{"formula": "Mg2GaCr3S8", "sg": "No. 166", "xc": "DFT-r2SCAN", "DOS-weighted average of E − E_VBM over occupied S 3p states [eV]": -2.37}
{"formula": "NaTl2AgI4", "sg": "No. 10", "xc": "r²SCAN+rVV10", "DOS-weighted average of E − E_VBM over occupied I 5p states [eV]": -1.96}
{"formula": "CsDyCdSe3", "sg": "Cmcm", "xc": "r²SCAN+rVV10", "DOS-weighted average of E − E_VBM over occupied Se 4p states [eV]": -1.66}
{"formula": "K3NaNp3Se8", "sg": "No. 166", "xc": "r²SCAN+rVV10", "DOS-weighted average of E − E_VBM over occupied Se 4p states [eV]": -1.81}
{"formula": "CsNa2SbS4", "sg": "No. 121", "xc": "r²SCAN+rVV10", "DOS-weighted average of E − E_VBM over occupied S 3p states [eV]": -1.11}
{"formula": "Na3SbTe3", "sg": "No. 198", "xc": "r²SCAN+rVV10", "DOS-weighted average of E − E_VBM over occupied Te 5p states [eV]": -1.32}
{"formula": "RbCeGaS4", "sg": "No. 11", "xc": "r²SCAN+rVV10", "DOS-weighted average of E − E_VBM over occupied Ga 4s states [eV]": -7.93, "Ga 4p PDOS per atom integrated over occupied states": 1.7, "S 3p PDOS per atom integrated over occupied states": 4.6, "DOS-weighted average of E − E_VBM over occupied S 3p states [eV]": -2.06}
{"formula": "AuInSe2", "sg": "No. 5", "xc": "r²SCAN+rVV10", "DOS-weighted average of E − E_VBM over occupied Se 4p states [eV]": -2.46}
{"formula": "PbMnIn2Br6", "sg": "No. 14", "xc": "r²SCAN+U+rVV10", "DOS-weighted average of E − E_VBM over occupied In 5s states [eV]": -2.25, "In 5p PDOS per atom integrated over occupied states": 0.9, "Br 4p PDOS per atom integrated over occupied states": 5.4, "DOS-weighted average of E − E_VBM over occupied Br 4p states [eV]": -2.51}
{"formula": "BaUBr6", "sg": "No. 9", "xc": "r²SCAN+rVV10", "DOS-weighted average of E − E_VBM over occupied Br 4p states [eV]": -2.49}
{"formula": "Na2MnPa2Se6", "sg": "No. 12", "xc": "r²SCAN+rVV10", "DOS-weighted average of E − E_VBM over occupied Se 4p states [eV]": -3.17}
{"formula": "KPu2I6", "sg": "No. 162", "xc": "r²SCAN+U", "DOS-weighted average of E − E_VBM over occupied I 5p states [eV]": -3.46}
{"formula": "LaY2ScS6", "sg": "R3", "xc": "r²SCAN+rVV10", "DOS-weighted average of E − E_VBM over occupied S 3p states [eV]": -1.59}
{"formula": "Rb2KUS4", "sg": "No. 10", "xc": "r²SCAN+rVV10", "DOS-weighted average of E − E_VBM over occupied U 5f states [eV]": -0.76, "S 3p PDOS per atom integrated over occupied states": 4.8, "DOS-weighted average of E − E_VBM over occupied S 3p states [eV]": -1.57}
{"formula": "Ag2Al2Se3S", "sg": "No. 5", "xc": "DFT-r2SCAN", "DOS-weighted average of E − E_VBM over occupied S 3p states [eV]": -3.26}
{"formula": "Tl3YSc2Se6", "sg": "No. 12", "xc": "r²SCAN+rVV10", "DOS-weighted average of E − E_VBM over occupied Se 4p states [eV]": -2.94}
{"formula": "Cs5Tl2Br12", "sg": "No. 2", "xc": "r²SCAN+rVV10", "DOS-weighted average of E − E_VBM over occupied Br 4p states [eV]": -1.66}
{"formula": "AgHg2AlTe4", "sg": "I-42m", "xc": "r²SCAN+rVV10", "DOS-weighted average of E − E_VBM over occupied Te 5s states [eV]": -11.26, "Te 5p PDOS per atom integrated over occupied states": 4.7, "DOS-weighted average of E − E_VBM over occupied Te 5p states [eV]": -2.51}
{"formula": "NaCd2GaTe4", "sg": "No. 121", "xc": "r²SCAN+rVV10", "DOS-weighted average of E − E_VBM over occupied Te 5s states [eV]": -10.60, "Te 5p PDOS per atom integrated over occupied states": 4.8, "DOS-weighted average of E − E_VBM over occupied Te 5p states [eV]": -1.80}
{"formula": "NaLa2AgSe4", "sg": "P2/m", "xc": "r²SCAN+rVV10", "DOS-weighted average of E − E_VBM over occupied Se 4p states [eV]": -1.88}
{"formula": "TlIBr", "sg": "No. 139", "xc": "r²SCAN+rVV10", "DOS-weighted average of E − E_VBM over occupied Br 4p states [eV]": -1.61}
{"formula": "KLiCeBr5", "sg": "No. 15", "xc": "r²SCAN+U", "DOS-weighted average of E − E_VBM over occupied Br 4p states [eV]": -2.17}
{"formula": "RbBiNiCl6", "sg": "P312", "xc": "r²SCAN+U+rVV10", "DOS-weighted average of E − E_VBM over occupied Ni 3d states [eV]": -3.12, "Cl 3p PDOS per atom integrated over occupied states": 5.5, "DOS-weighted average of E − E_VBM over occupied Cl 3p states [eV]": -1.74}
{"formula": "AgInS2", "sg": "No. 166", "xc": "DFT-r2SCAN", "DOS-weighted average of E − E_VBM over occupied S 3p states [eV]": -2.33}
{"formula": "K2GaAs2", "sg": "P21/c", "xc": "r²SCAN+rVV10", "DOS-weighted average of E − E_VBM over occupied As 4s states [eV]": -10.10, "As 4p PDOS per atom integrated over occupied states": 4.0, "DOS-weighted average of E − E_VBM over occupied As 4p states [eV]": -1.98}
{"formula": "Cs3NpBr6", "sg": "No. 14", "xc": "r²SCAN+U", "DOS-weighted average of E − E_VBM over occupied Br 4p states [eV]": -2.28}
{"formula": "U2H2Br3Cl", "sg": "P3m1", "xc": "r²SCAN+rVV10", "DOS-weighted average of E − E_VBM over occupied Br 4p states [eV]": -4.54, "Cl 3p PDOS per atom integrated over occupied states": 5.3, "DOS-weighted average of E − E_VBM over occupied Cl 3p states [eV]": -5.38}
{"formula": "RbAgPuSe3", "sg": "No. 63", "xc": "r²SCAN+rVV10", "DOS-weighted average of E − E_VBM over occupied Pu 5f states [eV]": -1.40, "Se 4p PDOS per atom integrated over occupied states": 4.6, "DOS-weighted average of E − E_VBM over occupied Se 4p states [eV]": -2.12}
{"formula": "FrGdTe2", "sg": "No. 166", "xc": "r²SCAN+rVV10", "DOS-weighted average of E − E_VBM over occupied Te 5p states [eV]": -1.50}
{"formula": "SnAtCl", "sg": "Pnma", "xc": "r²SCAN+rVV10", "DOS-weighted average of E − E_VBM over occupied Cl 3p states [eV]": -3.13}
{"formula": "CsCaInSe3", "sg": "Cmcm", "xc": "r²SCAN+rVV10", "DOS-weighted average of E − E_VBM over occupied Se 4p states [eV]": -1.47}
{"formula": "BaCe2CoS5", "sg": "No. 140", "xc": "DFT-r2SCAN", "DOS-weighted average of E − E_VBM over occupied Co 3d states [eV]": -3.08, "S 3p PDOS per atom integrated over occupied states": 4.8, "DOS-weighted average of E − E_VBM over occupied S 3p states [eV]": -3.22}